| Formula | Space group | Case | Theory | Result |
|---|---|---|---|---|
| BaMn2PAs | I4mm | Te substituting for As, 1 in 5 | r2SCAN | length of lattice vector a 4.211 Å; unit cell dimension c 13.20 Å; avg. dopant–NN distance (4 neighbors) 2.792 Å; ΔV/V (per-atom volumes) 18.14 % |
| Ta8V | I4/mmm | Hf substituting for Ta (14-fold site), 1 in 24 | r2SCAN | length of lattice vector a 9.866 Å; unit cell dimension c 3.270 Å; avg. dopant–NN distance (14 neighbors) 3.070 Å; ΔV/V (per-atom volumes) 0.877 % |
| monoclinic magnesium niobium oxide (Mg$_3$Nb$_2$O$_8$) | C2/m, monoclinic | substitutional F impurity at the O site (FO) (next to 1 Nb), 1/16 substitution | PBEsol | length of lattice vector a 10.37 Å; unit-cell edge length b 6.133 Å; unit cell dimension c 5.220 Å; mean nearest-neighbor distance d$_{NN}$ of the dopant site 2.100 Å; ΔV/V (per-atom volumes) 0.425 % |
| PtIn2 | Fm-3m | Ru substituting for Pt, 1 in 8 | r2SCAN | length of lattice vector a 6.397 Å; avg. dopant–NN distance (8 neighbors) 2.733 Å; ΔV/V (per-atom volumes) -0.312 % |
| monoclinic ordered AlAs$_{0.4}$Sb$_{0.6}$ | Cm, monoclinic | - | r2SCAN | length of lattice vector a 13.99 Å; unit-cell edge length b 4.227 Å; unit cell dimension c 10.36 Å |
| tin titanium niobium sulfide (SnTiNb$_2$S$_8$) | - | free-standing 2D crystal | r2SCAN | length of lattice vector a 3.474 Å; unit-cell edge length b 12.19 Å; out-of-plane distance between the outermost atoms 3.095 Å |
| 3R-InSe | - | substitutional vanadium impurity at the Se site (site 1 of 2), 1/14 substitution | r2SCAN+D3(BJ) | length of lattice vector a 4.008 Å; unit cell dimension c 24.52 Å; avg. dopant–NN distance (3 neighbors) 2.831 Å; ΔV/V (per-atom volumes) -4.168 % |
| B3 AlP | - | substitutional Te impurity at the Al site (TeAl), 12.5% Te doping | r2SCAN | length of lattice vector a 5.561 Å; avg. dopant–NN distance (4 neighbors) 2.666 Å; ΔV/V (per-atom volumes) 4.546 % |